Simulation summary

Co3PtN (Cmcm) was studied in r2SCAN, where its bulk elastic modulus equals 181 GPa.

In experiments on Mg0.5Zn0.5O (alloy), the band gap is 4.5 eV (film). the magnesium zinc oxide MgZnO2 (P4/mmm) was studied in HSE06, where its calculated VBM–CBM gap equals 3.51 eV.

Within HSE06+D3, the thallium yttrium selenide TlYSe2 (Fd-3m) is found to have a magnetic moment per atom of 0.00 μB per atom.

Within HSE06, the indium gallium aluminum nitride In2GaAlN4 (R3m) is found to have a calculated Eg^dir of 1.42 eV and a calculated band gap including spin-orbit coupling of 1.41 eV.